Calculations on a substitutionally disordered alloy of GaTeS (50% S) (space group No. 194) with HSE06 yield a calculated E_g of 1.76 eV. Calculations on the (10-1) facet of double perovskite Sr2InTaO6 (O termination above O and O, from the bulk band edges) with r2SCAN yield a conduction band minimum below the vacuum level of 1.88 eV. With HSE06, we obtain for the (001) facet of orthorhombic Ca2MnFeO5 (space group No. 62) (2 O termination above O, from the bulk band edges) a conduction band minimum below the vacuum level of 3.62 eV. Calculations on electron self-trapping in orthorhombic GaAlO3 (space group No. 33) with r2SCAN (remark: no self-trapped carrier was found) yield a self-trapping energy of 0.00 eV.